{"compound": "Ir3Zn2", "space_group": "R-3m", "method": "PET-OMAD-S (machine-learned potential)", "K0 [GPa]": 249}
{"compound": "NbVO5", "space_group": "C2/m", "system": "Ti substituting for Nb, 1 in 6", "method": "PBEsol", "computed width of the largest electronic gap close to EF [eV]": 1.863, "computed ε(lowest unoccupied) − ε(highest occupied) [eV]": 0.401}
{"compound": "TiMoC2", "space_group": "R-3m", "system": "Nb substituting for Mo, 1 in 7", "method": "r2SCAN", "a-axis lattice constant [angstrom]": 3.064, "unit-cell parameter c [angstrom]": 15.18, "average distance from the dopant site to its 6 nearest neighbors [angstrom]": 2.192, "ΔV/V (per-atom volumes) [%]": 0.748}
{"compound": "ZrPd2Au", "space_group": "I4/mmm", "system": "(100) surface, 6.0 Å film", "method": "SCAN+rVV10", "work function [eV]": 4.40}
{"compound": "AgZn2AlSe4", "space_group": "I-42m", "method": "r2SCAN", "computed width of the largest electronic gap close to EF [eV]": 1.661, "computed ε(lowest unoccupied) − ε(highest occupied) [eV]": 1.661}
{"compound": "GeMnZr(001)", "space_group": "I4/mmm", "system": "13.5 Å film", "method": "r2SCAN+rVV10", "magnetic moment [Bohr magnetons per atom]": 1.05}
{"compound": "Ag2CdS3SeSi(010)", "space_group": "Cm", "system": "3.9 Å film", "method": "r2SCAN+rVV10", "ionization potential [eV]": 5.82}
{"compound": "bismuth(III) sulfide", "space_group": "P-1", "system": "neutral V_S defect (4-fold site), 30-atom cell, S-rich", "method": "r2SCAN", "energy of formation [eV]": 1.55}